W on Ga's site with added H near the interface of amorphous HfO2 on amorphous InGa3Zn2O8 (1.5 Å into the amorphous InGa3Zn2O8 from interface 1) was studied in r2SCAN (remark: one site in one model; includes a wider rearrangement of the stack; not checked against measurements), where its H binding energy relative to interstitial H 4.9 Å into a-InGa₃Zn₂O₈, positive if bound, EF at the VBM of a-InGa₃Zn₂O₈ equals 0.54 eV and its H dissociation energy to interstitial H 4.9 Å into a-InGa₃Zn₂O₈, EF at the CBM of a-InGa₃Zn₂O₈ equals 0.54 eV.